compound  system  theory  result
wurtzite GaN co-doped with Ca (25% of cation sites) and Hf (25% of cation sites)  σ = 0, single SQS configuration, Ga24Ca12Hf12N48  r2SCAN+rVV10  average Bader charge per Ga atom 1.62 e; average Bader charge per Ca atom 1.46 e; average Bader charge per Hf atom 2.29 e; average Bader charge per N atom -1.75 e
layered hexagonal GaN alloyed with Sc (16.7% of the cation sublattice), flat layers imposed  on a wurtzite-phase (0001) template at -2% epitaxial strain, single quasirandom Ga40Sc8N48 supercell  r2SCAN+rVV10  average Bader charge per Ga atom 1.67 e; average Bader charge per Sc atom 1.89 e; average Bader charge per N atom -1.71 e
wurtzite GaN co-doped with Zn (16.7% of cation sites) and Hf (16.7% of cation sites)  (0001)-oriented film at -2% biaxial strain, single Ga32Zn8Hf8N48 special quasirandom structure  r2SCAN+rVV10  average Bader charge per Ga atom 1.66 e; average Bader charge per Zn atom 1.11 e; average Bader charge per Hf atom 2.32 e; average Bader charge per N atom -1.68 e
w-Ga0.75Sc0.25N:La with La at 4.17% of cation sites  σ = 0, single SQS configuration, Ga34Sc12La2N48  r2SCAN+rVV10  average Bader charge per Ga atom 1.64 e; average Bader charge per Sc atom 1.89 e; average Bader charge per La atom 1.84 e; average Bader charge per N atom -1.71 e
ZB GaN containing 50% lutetium (cation basis)  σ = 0, single SQS configuration, Ga24Lu24N48  r2SCAN+rVV10  average Bader charge per Ga atom 1.59 e; average Bader charge per Lu atom 1.91 e; average Bader charge per N atom -1.75 e
Ga-doped monoclinic ZrO2 (P21/c) with Ga on 12.5% of cation sites and charge-compensating vacancies on 3.12% of O sites  on a (001) polar-phase template at +2% epitaxial strain, in its own energetically favored orientation, one Zr28Ga4O62 quasirandom configuration  r2SCAN+rVV10  average Bader charge per Ga atom 2.00 e; average Bader charge per Zr atom 2.68 e; average Bader charge per O atom -1.34 e
ZrO2 (polar orthorhombic, No. 29) doped with Ga and Nb on 6.25% and 6.25% of the cation sites respectively  σ = 0, single SQS configuration, Zr28Ga2Nb2O64  r2SCAN+rVV10  average Bader charge per Ga atom 2.02 e; average Bader charge per Zr atom 2.69 e; average Bader charge per Nb atom 2.88 e; average Bader charge per O atom -1.33 e
w-GaN:La with La at 33.3% of cation sites  σ = 0, single SQS configuration, Ga32La16N48  r2SCAN+rVV10  average Bader charge per Ga atom 1.59 e; average Bader charge per La atom 1.83 e; average Bader charge per N atom -1.67 e